formula	symmetry	system	theory	lowest ω_opt(Γ) (< 0 if imaginary) [cm-1]
ordered GaP₀.₈Sb₀.₂	Imm2	(100) biaxial strain, ε = +0.5%	HSE06	64.69